{"compound": "montroydite (mercuric oxide)", "space_group": "Pnma", "method": "revPBE+D3(BJ)", "formation energy [eV/atom]": -0.28, "experimental value": "formation enthalpy = -90.71 kJ/mol (298 K, red form)"}